First-principles data

* TaRh in P4/nmm: HSEsol density of states N(E) averaged over approximately E$_{F}$ ± 0.2 eV 0.615 states/eV per atom
* La$_{6}$AgAuO$_{12}$ in C2/m, biaxially strained by -4.5% in the (001) plane: DFT-r2SCAN strain-induced change in total energy 55.12 meV atom⁻¹, half-trace of the in-plane stress tensor (compression negative) -12.93 GPa
* C6H8N10O10 in P-1: DD-PBE0 computed electronic band gap 5.04 eV
* Zr$_{5}$TaGe$_{4}$ in P4/m, biaxially strained by +1% in the (001) plane: GAM (remark: doubtful: the k-mesh, or the interpolation on it, may be too coarse) density of states N(E) averaged over approximately E$_{F}$ ± 0.2 eV 0.587 states/eV per atom